DFT results

| formula | space group | method | remark | ΔH_f [eV/atom] | experiment |
|---|---|---|---|---|---|
| ZnScGaSe2STe | P1 | LAK | doubtful: it includes the strain energy of another functional's geometry | -1.02 | - |
| calcium indium lead iodide (CaIn₂PbI₆) | No. 146 | GGA-PBEsol | - | -0.98 | - |
| ordered In₂Si₀.₅Ge₁.₅O₇ | No. 1 | GGA-PBEsol | - | -1.83 | - |
| molybdenum platinum selenide (MoPtSe₄) | No. 187 | r2SCAN meta-GGA | doubtful: it includes the strain energy of another functional's geometry | -0.31 | - |
| tungsten gallium sulfide (WGaS₄) | No. 12 | r2SCAN meta-GGA | - | -0.59 | - |
| CdBePH | No. 156 | DFT-LDA | - | 0.04 | - |
| copper zinc titanium sulfide (Cu₂ZnTiS₄) | No. 121 | AM05 | - | -0.69 | - |
| GaS | R-3m | DFT-LDA | - | -0.72 | GaS (P63/mmc): formation enthalpy -209.3 kJ/mol (298 K) |
| intermetallic La₃Pt₆CuAu₂ | No. 12 | WC | doubtful: it includes the strain energy of another functional's geometry | -0.67 | - |
| ordered LuTe₀.₅S₀.₅ | No. 166 | MS0 | - | -1.52 | - |
| Hg3PbS3Te | Pmn21 | DFT-LDA | - | -0.26 | - |
| Li2BaSrP2 | P-3m1 | r2SCAN meta-GGA | - | -1.13 | - |
| aluminum arsenide (AlAs) | - | PBEsol+D3(BJ) | doubtful: it includes the strain energy of another functional's geometry | -0.36 | formation enthalpy -27.8 kcal/mol (298 K) |
| Ga₂InB₂P₅ | No. 8 | GGA-PBEsol | - | -0.17 | - |
| Ba4HfGe3O12 | P4/mmm | r2SCAN meta-GGA | - | -2.67 | - |
| ordered GaP₀.₅As₀.₅ | No. 166 | GGA-PBEsol | - | -0.21 | - |
| intermetallic HfAl₇ | No. 225 | HSE06 hybrid DFT | - | -0.15 | - |
| intermetallic SrPtCuZn | No. 160 | optB88-vdW | - | -0.54 | - |
| TiAuGa2 | P4/mmm | r2SCAN+rVV10 | doubtful: it includes the strain energy of another functional's geometry | -0.45 | - |
| potassium bismuth titanium oxide (KBiTi₂O₆) | No. 99 | GGA-PBEsol | - | -2.54 | - |
| Ta2WTiC4 | Amm2 | BEEF-vdW | - | -0.19 | - |
| Tl2Ga2AlAs5 | I-4m2 | HSE06 hybrid DFT | - | -0.26 | - |
| intermetallic Co₂Al₃ | No. 139 | rev-vdW-DF2 | - | -0.50 | - |
| W2VSi2C5 | P3m1 | SCAN+rVV10 | - | 0.25 | - |